DFT results

| formula | symmetry | case | method | remark | effective defect formation energy in the stoichiometric compound at 300 °C [eV] |
|---|---|---|---|---|---|
| tungsten disilicide (WSi2) | #139 | V_W defect | PBEsol | the same calculation in r2SCAN missed its lab check on diffusion in compounds; may not be converged with the cell's size | 2.00 |